| Compound | System | Functional | Remark | Result |
|---|---|---|---|---|
| bare W(110) | ordered monolayer of the sulfonic acid C6H6O3S (R-SO3H → RSO3* + ½ H2, R = phenyl), 4.72 molecules per nm², 2 per cell | rev-vdW-DF2 | not checked against measurements | SAM formation energy per molecule vs the unfunctionalized surface and gas-phase precursor (negative if exothermic) -2.84 eV; monolayer formation energy per unit area from the uncoated surface and the gas (negative if favourable) -13.4 eV/nm²; surface work function prior to functionalisation 5.07 eV |
| the reaction Pt(CH3C(O)CHC(CH2)O)* → Pt* + CH3C(O)CHC(CH2)O* on Pt(111) | - | rev-vdW-DF2 | this method puts whole depositions too far uphill | surface reaction energy ΔE, each adsorbate in its own cell 0.56 eV |
| CH3/NiAl(110) (Al/Ni termination, Cp precoverage 2.4 nm⁻²) | slab cell with a surface area of 1.64 nm² | rev-vdW-DF2 | the search may have missed a lower arrangement of the layer | d(C_ads–Al_surf), shortest 2.10 Å; longest carbon-hydrogen bond length in the adsorbate 1.12 Å |
| dipolar dissociation (DD) channel e + AuCl(N2) → Cl⁻ + [Au(N2)]⁺ + e (gas phase, rearranged cation) | - | ωB97M-V//ωB97X-D3(BJ) | not checked against measurements | Eth (thermochemical, 0 K) 8.37 eV |